DFT results

According to DFT (r2SCAN), KRhSb (No. 129) has a maximum magnetic moment on an individual atom of 0.02 μ_B, a magnetic polarization J of 0.02 T, a magnitude of the spin polarization at the Fermi level of 25 % and an energy advantage of parallel spin alignment over the best alternative arrangement of 4 meV per magnetic atom. At the DFT (r2SCAN) level, Co4NiPt (C2/m) shows a magnetic moment per atom of 1.4 μB per atom. According to DFT (r2SCAN), CaNi₆ (No. 139) has a maximum magnetic moment on an individual atom of 0.67 μ_B, a magnetic polarization J of 0.44 T, a magnitude of the spin polarization at the Fermi level of 61 % and an energy advantage of parallel spin alignment over the best alternative arrangement of 30 meV per magnetic atom. According to DFT-PBE, Mn5FeP3 (Ama2) (no spin) has a ΔEf of -0.4 eV per atom. According to DFT (r2SCAN), Li₂SrEuF₆ (No. 155) has a ΔEf of -3.7 eV per atom. At the DFT (r2SCAN) level, ScCrB₄ (No. 55) shows a volume of 9 Å³ per atom. According to r²SCAN+rVV10, SiPN₃ (No. 9) has a ΔEf of -0.9 eV per atom. According to DFT-PBE, Fe₄O₄(P₂O₇) (No. 5) has a ΔEf of -1.6 eV per atom. According to DFT (r2SCAN), MnPtCl₆ (No. 148) has a volume of 22 Å³ per atom. At the DFT (r2SCAN) level, La₁₂Ni₅Sn₂ (No. 44) shows a ΔEf of -0.4 eV per atom. At the r²SCAN+rVV10 level, CsRbZrI6 (P-4n2) shows a D_calc of 4.62 g/cc and an atomisation energy per atom of 3.25 eV per atom. At the DFT (r2SCAN) level, BaCrHO2 (P4/mmm) shows a computed min. direct gap of 0.64 eV. According to optB86b-vdW, Ac₄P₂H₂TeS (No. 160) has a D_calc of 7.32 g/cc. According to r²SCAN+rVV10, CaMn2N2 (P-3m1) has a maximum magnetic moment on an individual atom of 3.42 μ_B and a magnetic polarization J of 0.00 T. According to DFT (r2SCAN), Na₂NiTiO₄ (No. 51) (element: Na) has an average Na binding energy of 3.21 eV per atom, an average voltage for full Na extraction of 3.21 V, a Na-induced volumetric strain with respect to the empty framework of 22.3 %, a decomposition energy after full sodium extraction (negative if stable) of 151 meV per atom and an energy per unit mass of cathode active material vs. Na of 795 Wh/kg. At the DFT (r2SCAN) level, CaYNi₄ (No. 216) (remark: the magnetic order is undecided) shows a maximum magnetic moment on an individual atom of 0.11 μ_B, a magnetic polarization J of 0.04 T, a magnitude of the spin polarization at the Fermi level of 28 % and an energy advantage of parallel spin alignment over the best alternative arrangement of 0.0 meV per magnetic atom. At the r²SCAN+D4 level, SbNS2Cl6 (Immm) shows a computed E_gap of 1.9 eV. According to r²SCAN+rVV10, Cs₂NiI₄ (No. 63) has a maximum magnetic moment on an individual atom of 1.41 μ_B, a magnetic polarization J of 0.00 T and an energy advantage of parallel spin alignment over the best alternative arrangement of -21 meV per magnetic atom. At the DFT (r2SCAN) level, CoPtO₄ (No. 10) shows a D_calc of 9.13 g/cc, an energy relative to the most stable decomposition products of 17 meV per atom, an atomisation energy per atom of 4.48 eV per atom and a DOS at the Fermi level of 0.45 per eV per atom. At the r²SCAN+U level, CrZrF₆ (No. 2) shows a compression modulus of 8 GPa. At the DFT-PBE level, Cs₂PbBr₆ (No. 225) shows a D_calc of 4.34 g/cc, an energy relative to the most stable decomposition products of 47 meV per atom and an atomisation energy per atom of 2.54 eV per atom. According to r²SCANh, RbNbO₃ (No. 99) has a computed min. direct gap of 3.94 eV, a D_calc of 4.66 g/cc and an energy relative to the most stable decomposition products of 22 meV per atom. According to rev-vdW-DF2, MoBr₃ (No. 12) has a maximum magnetic moment on an individual atom of 1.16 μ_B, a magnetic polarization J of 0.00 T and an energy advantage of parallel spin alignment over the best alternative arrangement of -84 meV per magnetic atom. According to DFT-PBE, RbCr₂O₄ (No. 12) has a maximum magnetic moment on an individual atom of 2.06 μ_B, a magnetic polarization J of 0.58 T, a magnitude of the spin polarization at the Fermi level of 100 % and an energy advantage of parallel spin alignment over the best alternative arrangement of 0.0 meV per magnetic atom.